Simulation summary

Crystal, Symmetry, Case, Theory, Remark, Calculated bandgap energy [eV], experimental value
SrRh2Bi2, P21/m, "(010) surface, 7.1 Å film", MS0, -, 0.0, -
Gd2S3-type Y2O3 (001) surface, -, 19.2 Å film, PBEsol, -, 2.4, "bulk Y2O3 (cubic, Ia-3): band gap 5.6 eV"
Np2Se5 (001) surface, P42/nmc, 15.5 Å film, v2-sregTM, -, 0.0, -
CdSb2 (0001) surface, P-3m1, 11.0 Å film, HSE06, -, 0.0, -
Zr3NbC2N2, R-3m, -, HSE12, -, 0.0, -
MgSn3O4, C2/m, "2D form, 2 layers", HSEsol, -, 2.2, -
Hf3S5Te, P31m, "2D form, 2 layers", HSE12, -, 1.8, -
W6Mo, I4/mmm, "(100) surface, 7.9 Å film", HSE06, -, 0.0, -
In2GaP2Sb, Imm2, -, HSE06, -, 1.0, -
ordered Mg0.25Cd0.75Se0.25Te0.75 (11-20) surface, P3m1, 4.5 Å film, HSE06, -, 3.2, -
MgPd8 (100) surface, I4/mmm, 8.2 Å film, r2SCAN, -, 0.0, -
Fe5B2, Cmmm, -, PBEsol, -, 0.0, -
Cu2GeO3, Cc, "(010) surface, 15.9 Å film", WC, "doubtful: the cells may differ in a second way, such as a distortion that only some of them made, so their differences needn't come from the stated change", 0.2, -
Hf2Zn2Ga, Cmmm, "(110) surface, 12.0 Å film", HSE06, -, 0.0, -
vacancy-ordered double perovskite Rb2PdBr6 (110) surface, -, 14.6 Å film, HISS, -, 2.1, -
Y3NiIn5, -, "(10-10)-cut slab, about 13 Å thick (on the ordered crystal's own axes), with Ga for the outermost In", HSE06, -, 0.0, -
Ti3Pb, Cmcm, -, HSE06, -, 0.0, -
Cd3Zn3S4Se2, C2, -, EV93, -, 1.9, -
BiSb2GaTe6, Cm, "2D form, 2 layers", HSE06+D3, -, 0.8, -
La2IrAg, R-3m, -, HISS, -, 0.0, -
YGe3, Cmcm, -, LDA, -, 0.0, -
Fe7Ni2 (0001) surface, P-3m1, 14.6 Å film, PBEsol+DMFT, -, 0.0, -
YCu4Al2 (101) surface, I4/mmm, 4.0 Å film, WC, -, 0.0, -
BaPt2Zn4, -, "(100)-cut slab, about 8 Å thick (on the ordered crystal's own axes), with Cd for the outermost Zn", LDA, -, 0.0, -